Q: What does r2SCAN-L give for full-Heusler MnCo2Al (biaxially strained by +1.6% in the (001) plane)?
A: The atomic volume is 11.5 Å3/atom.

Task: estimate the OFR2 result for Mn5Fe (space group Cmmm, no. 65) (remark: doubtful).
Answer: DOS within ~0.2 eV of EF 0.937 states/eV per atom, spin polarization near the Fermi level -6.92 % and largest on-site spin moment 2.225 Bohr magnetons